{"compound": "K3Bi3USe8", "space_group": "R-3m", "method": "r²SCAN+rVV10", "ab-plane hole mass [m_e]": 11}
{"compound": "Y2MgVO6", "space_group": "C2/m", "method": "r²SCAN+U", "b-axis hole effective mass [m_e]": 8.2, "mh at 15° to the (001) plane normal [m_e]": 26}
{"compound": "CaAlSiO4(OH)", "space_group": "P212121", "method": "r2SCAN", "c-axis hole effective mass [m_e]": 3.8, "hole effective mass along the a axis [m_e]": 4.5, "b-axis hole effective mass [m_e]": 6.3}
{"compound": "K7(O2)6Cl", "space_group": "R-3", "method": "r2SCAN", "ab-plane hole mass [m_e]": 42, "c-axis hole effective mass [m_e]": 14}
{"compound": "C6H4AgN5", "space_group": "P-1", "method": "r²SCAN+rVV10", "hole effective mass at 17° from [01−1] [m_e]": 2.9, "hole effective mass along the a axis [m_e]": 4.7, "hole effective mass at 23° from [1−1−1] [m_e]": 20}
{"compound": "CHLiO2", "space_group": "C2/c", "method": "r²SCAN+rVV10", "mh at 12° to the (001) plane normal [m_e]": 12, "hole effective mass at 12° from the a axis [m_e]": 38}
{"compound": "KCaBiBr6", "space_group": "P-31c", "method": "r²SCAN+rVV10", "ab-plane hole mass [m_e]": 11, "c-axis hole effective mass [m_e]": 13}
{"compound": "Rb2MgZnCl6", "space_group": "R-3m", "method": "r²SCAN+rVV10", "ab-plane hole mass [m_e]": 2.2, "c-axis hole effective mass [m_e]": 4.8}
{"compound": "AgCd2InS4", "space_group": "I-42m", "method": "r²SCAN+rVV10", "ab-plane hole mass [m_e]": 1.1, "c-axis hole effective mass [m_e]": 0.67}
{"compound": "Sc3GaTe6", "space_group": "Cmc21", "method": "r²SCAN+rVV10", "hole effective mass along the a axis [m_e]": 0.20, "c-axis hole effective mass [m_e]": 0.89, "b-axis hole effective mass [m_e]": 4.4}
{"compound": "InUBr5", "space_group": "C2/c", "method": "r²SCAN+U", "b-axis hole effective mass [m_e]": 1.5, "hole effective mass at 5° from [101] [m_e]": 1.7, "hole effective mass at 12° from [10−1] [m_e]": 7.3}
{"compound": "Rb6Si10O23", "space_group": "Amm2", "method": "r2SCAN", "hole effective mass along the a axis [m_e]": 4.3}